When LaY3Bi4 (Cmmm) is calculated with r2SCAN+rVV10, the ρλ figure of merit along the worst transport axis is 104 ×10⁻¹⁶ Ω m². We ran r2SCAN+rVV10 shifted to the HSE06 gap on ClIrS (P3m1) and found that its n∞ is 2.84, its high-frequency dielectric constant is 8.08, its refractive index at 589 nm is 3.12, its optical anisotropy Δn in the long-wavelength limit is 0.581, its 589 nm birefringence is 0.735 and its νd is 7.0.